AgGaSnTe4 (I-4), electrons | r²SCAN + spin-orbit coupling (remark: The undoped crystal's own electrons and holes change the coefficient by 10 μV/K or more up to 10¹⁹ per cm³ at 900 K, and the second set's often at heavier doping and lower temperature too. Those values hang on the gap, and on giving electrons and holes the same relaxation time. r2SCAN usually makes a gap too narrow. HSE06 gives these bands a gap of 0.96 eV) | absolute Seebeck coefficient S(T = 900 K) at doping level N = 1e+18 cm⁻³ -198 μV K⁻¹ | absolute Seebeck coefficient S(T = 900 K) at doping level N = 1e+19 cm⁻³ -372 μV K⁻¹ | absolute Seebeck coefficient S(T = 900 K) at doping level N = 1e+20 cm⁻³ -216 μV K⁻¹ | absolute Seebeck coefficient S(T = 900 K) at doping level N = 1e+21 cm⁻³ -101 μV K⁻¹
zinc orthotitanate (#227), free holes | HSE06 + spin-orbit coupling | absolute Seebeck coefficient S(T = 900 K) at doping level N = 1e+18 cm⁻³ 828 μV K⁻¹ | absolute Seebeck coefficient S(T = 900 K) at doping level N = 1e+19 cm⁻³ 630 μV K⁻¹ | absolute Seebeck coefficient S(T = 900 K) at doping level N = 1e+20 cm⁻³ 433 μV K⁻¹ | absolute Seebeck coefficient S(T = 900 K) at doping level N = 1e+21 cm⁻³ 245 μV K⁻¹
Ag3CuS2 (I41/a), holes | r²SCAN + spin-orbit coupling (remark: The undoped crystal's own electrons and holes change the coefficient by 10 μV/K or more up to 10¹⁸ per cm³ at 900 K, and the second set's often at heavier doping and lower temperature too. Those values hang on the gap, and on giving electrons and holes the same relaxation time. r2SCAN usually makes a gap too narrow. HSE06 gives these bands a gap of 1.94 eV) | absolute Seebeck coefficient S(T = 900 K) at doping level N = 1e+18 cm⁻³ 748 μV K⁻¹ | absolute Seebeck coefficient S(T = 900 K) at doping level N = 1e+19 cm⁻³ 602 μV K⁻¹ | absolute Seebeck coefficient S(T = 900 K) at doping level N = 1e+20 cm⁻³ 404 μV K⁻¹ | absolute Seebeck coefficient S(T = 900 K) at doping level N = 1e+21 cm⁻³ 208 μV K⁻¹
B2Ba2S6Sr (#12), negative charge carriers (e⁻) | HSE06 + spin-orbit coupling | absolute Seebeck coefficient S(T = 900 K) at doping level N = 1e+18 cm⁻³ -676 μV K⁻¹ | absolute Seebeck coefficient S(T = 900 K) at doping level N = 1e+19 cm⁻³ -478 μV K⁻¹ | absolute Seebeck coefficient S(T = 900 K) at doping level N = 1e+20 cm⁻³ -288 μV K⁻¹ | absolute Seebeck coefficient S(T = 900 K) at doping level N = 1e+21 cm⁻³ -127 μV K⁻¹
LuBi3O6 (R-3), holes | HSE06 + spin-orbit coupling | absolute Seebeck coefficient S(T = 900 K) at doping level N = 1e+18 cm⁻³ 777 μV K⁻¹ | absolute Seebeck coefficient S(T = 900 K) at doping level N = 1e+19 cm⁻³ 579 μV K⁻¹ | absolute Seebeck coefficient S(T = 900 K) at doping level N = 1e+20 cm⁻³ 381 μV K⁻¹ | absolute Seebeck coefficient S(T = 900 K) at doping level N = 1e+21 cm⁻³ 186 μV K⁻¹
Cd2Mg2SeTe3 (#5), free holes | r²SCAN + spin-orbit coupling | absolute Seebeck coefficient S(T = 900 K) at doping level N = 1e+18 cm⁻³ 681 μV K⁻¹ | absolute Seebeck coefficient S(T = 900 K) at doping level N = 1e+19 cm⁻³ 483 μV K⁻¹ | absolute Seebeck coefficient S(T = 900 K) at doping level N = 1e+20 cm⁻³ 290 μV K⁻¹ | absolute Seebeck coefficient S(T = 900 K) at doping level N = 1e+21 cm⁻³ 122 μV K⁻¹
CeHf7O16 (#1), negative charge carriers (e⁻) | r²SCAN + spin-orbit coupling (remark: The electrons are so heavy that they may hop rather than move in bands, which the calculation assumes) | absolute Seebeck coefficient S(T = 900 K) at doping level N = 1e+18 cm⁻³ -846 μV K⁻¹ | absolute Seebeck coefficient S(T = 900 K) at doping level N = 1e+19 cm⁻³ -655 μV K⁻¹ | absolute Seebeck coefficient S(T = 900 K) at doping level N = 1e+20 cm⁻³ -457 μV K⁻¹ | absolute Seebeck coefficient S(T = 900 K) at doping level N = 1e+21 cm⁻³ -260 μV K⁻¹
thorium nitride chloride (#129), negative charge carriers (e⁻) | r²SCAN + spin-orbit coupling | absolute Seebeck coefficient S(T = 900 K) at doping level N = 1e+18 cm⁻³ -594 μV K⁻¹ | absolute Seebeck coefficient S(T = 900 K) at doping level N = 1e+19 cm⁻³ -397 μV K⁻¹ | absolute Seebeck coefficient S(T = 900 K) at doping level N = 1e+20 cm⁻³ -207 μV K⁻¹ | absolute Seebeck coefficient S(T = 900 K) at doping level N = 1e+21 cm⁻³ -61 μV K⁻¹